Simulation summary

Compound, Symmetry, Method, Result
HgTeO₃, "P1̄, No. 2", r²SCAN, first-step weight loss due to O₂ release 2.1 %
Y₂Co₂Ge₂C, "C2/m, No. 12", r²SCAN, volume 16.0 Å^3/atom
Tc3Fe13, Amm2, r²SCAN, mass per unit volume 8.69 g cm⁻³; energy relative to the most stable decomposition products 58 meV per atom; cohesion energy 4.91 eV atom⁻¹; N(EF) 0.63 per eV per atom
Sr₄V₄O₁₁, "R3̄m, No. 166", r²SCAN, mass per unit volume 4.88 g cm⁻³; energy relative to the most stable decomposition products 18 meV per atom; cohesion energy 5.96 eV atom⁻¹